Task: estimate the r2SCAN on r2SCAN+rVV10 geometries result for a surface Si atom (bonded to 3 Si, and to O of the adsorbate; 0.5 Å below the adsorbate-free surface's top heavy atom) beside intact adsorbed H2O2 on clean Si(100)-p(2×2) with buckled dimers (adsorption density 0.85 nm⁻²) (remark: at best metastable, as a reacted form is lower).
Answer: ground-state partial charge on Si from Bader analysis 0.04 e and q_Bader(Si) with the core hole (hole charge included) -0.60 e

Q: What does r2SCAN on r2SCAN+rVV10 geometries give for a Si atom (in Cl4Si2; bonded to 3 Cl and Si) of the adsorbed product of the step O-H* + O-Si(SiCl3)Cl2* → (O)2Si(SiCl3)Cl* + HCl (earlier: Si2Cl6 binds at O-H and loses Cl as HCl; SiCl3 = trichlorosilyl) on amorphous SiO2 with 4.1 OH groups/nm² (adsorption density 0.69 nm⁻²) (remark: one small patch, and a learned potential made the glass; the surface is metastable, as it has a lower form; the product may have lower forms)?
A: The ground-state partial charge on Si from Bader analysis is 2.05 e, the q_Bader(Si) with the core hole (hole charge included) is 1.37 e and the adsorbate's uptake of Bader electrons in response to core ionisation (overstates the charge transfer) is 0.10.

Q: What does r2SCAN give for an O dopant on a N site adjacent to Si on the N site (O(N)–Si(N)) in beta-Si3N4 (charge state 0, at the N site coordinated by 3 Si at 1.73–1.74 Å)?
A: The Bader charge of one Si atom 2.8 Å from the defect center is 1.88 e, the Bader charge of one N atom 3.2 Å from the defect center is -2.31 e, the mean QTAIM charge q(N) of 2 atoms 3.3 Å from the centre of the defect is -2.31 e, the Bader charge of one Si atom 3.4 Å from the defect center is 3.11 e, the mean QTAIM charge q(N) of 2 atoms 3.8 Å from the centre of the defect is -2.30 e and the Bader charge of one N atom 3.9 Å from the defect center is -2.31 e.

Q: What does r2SCAN on r2SCAN+rVV10 geometries give for a Si atom (bonded to 2 H and 2 Cl) of intact adsorbed SiH2Cl2 on amorphous Al2O3 surface with F at an areal density of 7.2 atoms/nm² (adsorption density 0.90 nm⁻²) (remark: one small patch, and a learned potential made the glass; the surface is metastable, as it has a lower form)?
A: The ground-state partial charge on Si from Bader analysis is 2.73 e, the q_Bader(Si) with the core hole (hole charge included) is 1.97 e and the adsorbate's uptake of Bader electrons in response to core ionisation (overstates the charge transfer) is 0.09.

Q: What does r2SCAN give for B on C's site next to a vacancy of C in 4H-SiC (P63mc) (4H polytype, charge +1, on the C site with 4 Si at 1.89 Å, atom: Si with 2 C at 1.85 to 1.86 Å and 1 B at 1.87 Å, 1.9 Å from the defect)?
A: The ground-state q_Bader(Si) is 2.10 e and the Δq_Bader(Si) relative to the pristine bulk is -0.63 e.